First-principles data

- monoclinic HfZrSn$_{2}$S$_{8}$ (Pm): PBE+D3(BJ) volume 22.3 Å³/atom
- cubic ZrVMnOs (F$\bar{4}$3m): SevenNet-0 (machine-learned potential) volume 15.3 Å³/atom
- orthorhombic BeCdO$_{2}$ (Pmn2$_{1}$): LDA volume 10.0 Å³/atom
- monoclinic Nb$_{2}$TiMoS$_{8}$ (Pm): PBEsol volume 18.0 Å³/atom